crystal; space group; functional; result
orthorhombic Sr4PS2; Cmcm; r2SCAN+rVV10; "d_NN(Sr–S) 2.92 Å; d_NN(Sr–P) 3.07 Å"
rhombohedral K3O; R-3; r2SCAN+rVV10; d_NN(K–O) 2.61 Å
Th3SnN3; C2/m; r2SCAN; "d_NN(Th–N) 2.31 Å; d_NN(Th–Sn) 3.45 Å"
triclinic TcSCl3; P-1; r2SCAN+rVV10; "S–S nearest-neighbor distance 2.01 Å; d_NN(Tc–Cl) 2.26 Å"
double perovskite FeCoLa2O6; P21/c; r2SCAN+U; "d_NN(Co–O) 1.93 Å; d_NN(Fe–O) 2.00 Å; d_NN(La–O) 2.42 Å"
rhombohedral Ce2GeBr2; R-3m; r2SCAN+rVV10; "d_NN(Ce–Ge) 3.02 Å; d_NN(Ce–Br) 3.06 Å"
monoclinic RbCl2F8; C2/m; r2SCAN; "d_NN(Cl–F) 1.74 Å; d_NN(Rb–F) 3.06 Å"
monoclinic O2RhF5; C2/m; r2SCAN+rVV10; "O–O nearest-neighbor distance 1.17 Å; d_NN(Rh–F) 1.86 Å"
monoclinic PaCeN2Se; Cm; r2SCAN; "d_NN(Pa–N) 2.20 Å; d_NN(Ce–N) 2.41 Å; d_NN(Pa–Se) 3.05 Å"
TiFePtZn; F-43m; r2SCAN; d_NN(Pt–Zn) 2.63 Å
tetragonal AlMg3La4; P4/mmm; r2SCAN; "d_NN(La–Al) 3.30 Å; d_NN(La–Mg) 3.42 Å"
triclinic Y10CsC4I18; P-1; r2SCAN+rVV10; "C–C nearest-neighbor distance 1.42 Å; d_NN(Y–C) 2.20 Å; d_NN(Y–I) 2.92 Å; d_NN(Cs–I) 3.96 Å"
orthorhombic CuSr2Si; Amm2; r2SCAN; "d_NN(Cu–Si) 2.36 Å; d_NN(Sr–Cu) 3.11 Å; d_NN(Sr–Si) 3.15 Å"
tetragonal CrSrO3; I4/mcm; r2SCAN+U; "d_NN(Cr–O) 1.87 Å; d_NN(Sr–O) 2.69 Å"
Ba3Sr2Ag; Immm; r2SCAN; "d_NN(Ba–Ag) 3.29 Å; d_NN(Ba–Sr) 4.33 Å"
monoclinic AgTeSeO6; C2/c; r2SCAN; "d_NN(Se–O) 1.84 Å; d_NN(Te–O) 1.92 Å; d_NN(Ag–O) 2.28 Å"
Ba4PS2; Cmcm; r2SCAN+rVV10; "d_NN(Ba–S) 3.09 Å; d_NN(Ba–P) 3.25 Å"
trigonal CoFeSi; P-3m1; r2SCAN; "d_NN(Co–Si) 2.38 Å; d_NN(Fe–Co) 2.40 Å; d_NN(Fe–Si) 2.41 Å"
triclinic BaN; P-1; r2SCAN+rVV10; "N–N nearest-neighbor distance 1.30 Å; d_NN(Ba–N) 2.57 Å"
tetragonal Ca5Si2P; I4/mcm; r2SCAN; "Si–Si nearest-neighbor distance 2.45 Å; d_NN(Ca–Si) 3.05 Å; d_NN(Ca–P) 3.18 Å"
LaCu2PuO2Se2; P4mm; r2SCAN; "d_NN(Pu–O) 2.33 Å; d_NN(La–O) 2.38 Å; d_NN(Cu–Se) 2.49 Å"
monoclinic NiTaBaS3; P21/m; r2SCAN; "d_NN(Ni–S) 2.16 Å; d_NN(Ta–S) 2.45 Å; d_NN(Ba–S) 3.09 Å"
monoclinic Ba6Ge2N; P21/c; r2SCAN; "d_NN(Ba–N) 2.71 Å; d_NN(Ba–Ge) 3.32 Å"
rhombohedral Zr6MnBr12; R-3; r2SCAN+rVV10; "d_NN(Mn–Zr) 2.40 Å; d_NN(Zr–Br) 2.70 Å"